Calculated properties

When CuAl2Se3I in Cm is calculated with hybrid DFT (HSE06), the calculated max. energy gap near E$_F$ is 2.386 eV and the calculated HOMO-LUMO energy gap ΔE$_{HL}$ is 2.386 eV. When the (10$\bar{1}$1) surface plane of ilmenite-type MgTiO$_3$ (12.5 Å thick layer) is calculated with HISS, the E$_{vac}$ − E$_{CBM}$ is 2.01 eV. We ran BEEF-vdW on FeCr2S4 in C2/m and found that its calculated E$_g$ is 0.00 eV. We ran DFT-PBEsol on a neutral O vacancy (V$_{O}$) (next to 1 Mo and 1 Ti) in trigonal Ba$_3$Ti$_2$MoO$_9$ in P$\bar{3}$m1 (30-atom simulation cell) and found that its DOS within ~0.4 eV of E$_F$ is 0.383 states/eV per atom. When a (001) slab of Ra$_2$AuO$_3$ (thickness t ≈ 13 Å (ordered-cell indices), Ca substitution at the outermost Ra sites) is calculated with DFT-PBEsol, the DOS within ~0.2 eV of E$_F$ is 0.071 states/eV per atom. We ran r²SCAN+D4 on substitutional Sb on the Se site (Sb$_{Se}$) in monoclinic Cd$_3$SeTe$_2$ in Cc (substitution level 1/6) (remark: doubtful: the moment doesn't fit the electron count, so bands are partly filled on this k-mesh) and found that its total magnetic moment per cell is 0.782 μ_B and its maximum local spin moment is 0.187 μ_B. When substitutional Ag on the Ti site (Ag$_{Ti}$) in FeB-type TiSi (substitution level 1/16) is calculated with AM05 (remark: doubtful: it includes the strain energy of another functional's geometry), the substitutional energy is 3.35 eV. When a neutral Ir vacancy (V$_{Ir}$) (site 2 of 3) in tetragonal Ca$_2$Ir$_4$ZnGa$_3$ in P$\bar{4}$m2 (40-atom host supercell, chemical potentials taken from the elemental phases) is calculated with vdW-DF-cx (remark: doubtful: it includes the strain energy of another functional's geometry), the formation energy E$_f$ is 1.10 eV. When orthorhombic Ti$_3$MoCo$_2$Ge$_3$ in Amm2 is calculated with DFT-PBEsol, the formation energy from the elements is -0.62 eV per atom. We ran hybrid DFT (HSE06) on the (010) surface plane of monoclinic LiSnBr$_3$ in P2$_1$/m (6.5 Å thick layer) and found that its surface energy σ is 0.14 J m⁻². We ran rMS-RPBEl on tetragonal PuOF in P4/nmm (remark: doubtful) and found that its DOS within ~0.2 eV of E$_F$ is 1.617 states/eV per atom and its spin polarisation of the electronic states near the Fermi level is 100 %. We ran DFT-PBEsol on the (010) surface plane of orthorhombic ordered In$_{0.75}$Ga$_{0.25}$P$_{0.75}$Sb$_{0.25}$ in Amm2 (16.7 Å thick layer) and found that its surface energy σ is 0.71 J m⁻².